DFT results

formula & symmetry & functional & heat of formation [eV/atom] \\
\hline
Sr2HfPbO6 & Fm-3m & r2SCAN meta-GGA & -2.72 \\